* Ba₇Y₃S₂ (Cmmm): HSE06 (remark: doubtful: it includes the strain energy of another functional's geometry) formation energy -0.4 eV per atom